Computed values

Within r2SCAN, O-deficient site (V_O) with 2 H added, close to the a-Al2O3/a-InGa3Zn2O8 interface (1.2 Å from interface 1 on the amorphous Al2O3 side) (remark: one site in one model; a nearby site is lower; a lower state of another sort isn't counted; includes a wider rearrangement of the stack; a lower structure may be missing; the passivant doesn't stay bonded at the defect; its depth differs with its charge; not checked against measurements) is found to have a passivation energy gain relative to 2 free H atoms (positive = bound), for the Fermi level at EV in a-InGa3Zn2O8 of 8.57 eV and an Eb relative to 2 free H atoms (positive if bound), EF at midgap of a-InGa3Zn2O8 of 6.86 eV.
Within HSE06, an In vacancy with added 2 H near the interface of amorphous HfO2 on amorphous In3GaZn2O8 (3.2 Å into the amorphous In3GaZn2O8 from interface 1) (remark: one site in one model; not checked against measurements) is found to have a −ΔE for the capture of 2 free H atoms, with q = -1 before and after capture of 8.88 eV, an Eb relative to 2 free H atoms (positive if bound), EF at midgap of a-In3GaZn2O8 of 8.88 eV and a −ΔE for the capture of 2 free H atoms, EF at the CBM of a-In3GaZn2O8 of 7.83 eV.
Within HSE06, V_O + 2 H near the amorphous SiO2/amorphous InGaZnO4 interface, model 2 (0.5 Å from interface 2 on the amorphous InGaZnO4 side) (remark: one site in one model; the defect moves or rebonds away from this site; a lower structure may be missing; the passivant doesn't stay bonded at the defect; a nearby site is lower; a lower state of another sort isn't counted; includes a wider rearrangement of the stack; an unsure charge correction; not checked against measurements) is found to have a passivation energy gain relative to 2 free H atoms (positive = bound), for the Fermi level at EV in a-InGaZnO4 of 9.71 eV and an Eb relative to 2 free H atoms (positive if bound), EF at midgap of a-InGaZnO4 of 7.08 eV.
an O vacancy with added 2 H near the interface of amorphous HfO2 on amorphous In2O3 (2.0 Å into the amorphous HfO2 from interface 1) was studied in r2SCAN (remark: one site in one model; a lower structure may be missing; the passivant doesn't stay bonded at the defect; not checked against measurements), where its passivation energy gain relative to 2 free H atoms (positive = bound), for the Fermi level at EV in a-In2O3 equals 9.59 eV, its Eb relative to 2 free H atoms (positive if bound), EF at midgap of a-In2O3 equals 8.46 eV and its −ΔE for the capture of 2 free H atoms, EF at the CBM of a-In2O3 equals 7.34 eV.
Within HSE06, O-deficient site (V_O) with 2 H added, close to the a-Al2O3/a-InGaZn4O7 interface (0.1 Å from interface 1 on the amorphous Al2O3 side) (remark: one site in one model; a nearby site is lower; a lower state of another sort isn't counted; a lower structure may be missing; the passivant doesn't stay bonded at the defect; not checked against measurements) is found to have a passivation energy gain relative to 2 free H atoms (positive = bound), for the Fermi level at EV in a-InGaZn4O7 of 8.82 eV and an Eb relative to 2 free H atoms (positive if bound), EF at midgap of a-InGaZn4O7 of 6.35 eV.